Calculations on La4As3N (Pm-3m, cubic) with MACE-MPA-0 (machine-learned potential) (remark: doubtful: the cell and its end members may not have kept one structure) yield a mixing energy relative to LaN and LaAs in the Fm-3m structure of 241.6 meV per atom.